G0W0@HSE06 run on zinc blende InAs (F-43m, No. 216), start: HSE06 finished: lowest direct QP gap from one-shot GW starting from HSE06 = 0.51 eV, smallest vertical gap relative to the band gap E_g, both from HSE06-based G₀W₀ = 0.00 eV; vs observed: band gap 0.35 eV (bulk)
G0W0@HSE06 run on In3GaN4 (I-42m), start: HSE06 finished: lowest direct QP gap from one-shot GW starting from HSE06 = 1.36 eV, smallest vertical gap relative to the band gap E_g, both from HSE06-based G₀W₀ = 0.00 eV
G0W0@HSE06 run on CdAs4 (P21/c), start: HSE06 finished: lowest direct QP gap from one-shot GW starting from HSE06 = 0.64 eV, smallest vertical gap relative to the band gap E_g, both from HSE06-based G₀W₀ = 0.24 eV